First-principles data

| formula | symmetry | theory | shear modulus [GPa] | Young's modulus [GPa] | Poisson ratio | density [g/cm³] | hydrostatic bulk modulus [GPa] | universal anisotropy index |
|---|---|---|---|---|---|---|---|---|
| Zn4MnSe4S | Imm2, #44 | DFT-r2SCAN | 27.0 | 71.1 | 0.32 | 4.90 | 64.6 | 0.82 |
| CaAg4 | I4/m, #87 | DFT-r2SCAN | 17.6 | 48.3 | 0.37 | 7.98 | 60.8 | 2.9 |
| Ba3Nb4O12 | Im-3m, #229 | DFT-r2SCAN | 114 | 286 | 0.25 | 6.09 | 192 | 0.14 |
| Ca4Co2NiC5 | C2/m, #12 | DFT-r2SCAN | 36.2 | 95.3 | 0.32 | 3.55 | 85.3 | 2.8 |
| CuSn4 | I4/mmm | DFT-r2SCAN | 15.0 | 41.6 | 0.39 | 7.19 | 61.3 | 2.5 |
| TiNb2Ga2 | P4/mbm, #127 | DFT-r2SCAN | 106 | 261 | 0.23 | 7.47 | 163 | 0.30 |
| ZrPtGa | P-62m, #189 | DFT-r2SCAN | 76.6 | 200 | 0.30 | 11.2 | 170 | 0.26 |
| CH3EuO7S | P43, #78 | r2SCAN+rVV10 | 30.4 | 78.3 | 0.29 | 3.78 | 61.5 | 0.40 |
| AgAlSnTe4 | I-4, #82 | r2SCAN+rVV10 | 15.2 | 39.0 | 0.29 | 5.50 | 30.1 | 1.1 |
| BaB2Te2S6 | P-1 | r2SCAN+rVV10 | 7.3 | 19.4 | 0.34 | 3.43 | 17.9 | 3.3 |
| Sm2TiO5 | Pnma | DFT-r2SCAN | 65.3 | 170 | 0.30 | 6.25 | 141 | 0.23 |
| Ba2NiCuSb2 | P-6m2, #187 | r2SCAN+rVV10 | 29.0 | 73.9 | 0.28 | 6.29 | 54.3 | 0.08 |
| SrCoRhP2 | I-4m2, #119 | DFT-r2SCAN | 43.6 | 112 | 0.28 | 5.83 | 82.7 | 0.65 |
| BaYF5 | C2/c | DFT-r2SCAN | 32.8 | 86.3 | 0.32 | 5.09 | 77.0 | 0.90 |
| BaRuGa3 | Pm-3m, #221 | DFT-r2SCAN | 47.2 | 119 | 0.26 | 6.58 | 82.0 | 1.9 |
| C4H10CaN8O6 | P-1, #2 | r2SCAN+rVV10 | 12.6 | 33.5 | 0.33 | 1.95 | 25.2 | 13 |
| Mn2P5O16 | P2/c, #13 | r2SCAN+U | 38.7 | 91.9 | 0.19 | 2.82 | 49.0 | 0.40 |
| TaVGeC | P-6m2, #187 | DFT-r2SCAN | 105 | 269 | 0.28 | 10.1 | 206 | 0.88 |
| Cr2TaTe6 | C2/m, #12 | r2SCAN+rVV10 | 14.9 | 38.5 | 0.29 | 7.03 | 28.8 | 2.2 |
| SrAlP | Pnma, #62 | DFT-r2SCAN | 38.9 | 94.6 | 0.22 | 3.27 | 55.6 | 0.07 |
| BaCaPt2Ga4 | Amm2, #38 | DFT-r2SCAN | 25.8 | 68.0 | 0.32 | 8.02 | 58.7 | 1.2 |
| Zr6O11 | Pmm2, #25 | DFT-r2SCAN | 58.0 | 156 | 0.35 | 5.95 | 168 | 7.7 |
| TiNbGe2As2 | P4mm | DFT-r2SCAN | 86.3 | 214 | 0.24 | 7.19 | 135 | 0.47 |
| SrCa2Mg2Ga2 | R-3m, #166 | DFT-r2SCAN | 24.3 | 57.6 | 0.19 | 2.97 | 29.5 | 0.32 |
| Ca2ZnGe3 | P63/mmc, #194 | DFT-r2SCAN | 37.4 | 91.7 | 0.23 | 4.52 | 53.1 | 0.32 |
| MgPd4PtAs | P4/mmm, #123 | DFT-r2SCAN | 62.5 | 166 | 0.33 | 10.8 | 161 | 0.31 |
| AsP3O9 | Cc | DFT-r2SCAN | 25.5 | 61.3 | 0.20 | 3.12 | 27.4 | 2.0 |
| ZrAlSi | Cmcm, #63 | DFT-r2SCAN | 72.7 | 184 | 0.27 | 4.79 | 132 | 0.48 |
| Y4ZnSeS2 | P2/m, #10 | DFT-r2SCAN | 45.1 | 114 | 0.26 | 5.13 | 78.3 | 1.1 |
| Fe9Al15O32 | C2, #5 | r2SCAN+U | 84.2 | 222 | 0.32 | 4.31 | 204 | 1.1 |
| Sr5Si2P | I4/mcm, #140 | DFT-r2SCAN | 25.7 | 62.5 | 0.22 | 3.53 | 36.2 | 0.26 |
| NiSiO3 (nickel metasilicate) | C2/c, #15 | r2SCAN+U | 60.7 | 157 | 0.29 | 4.17 | 123 | 0.63 |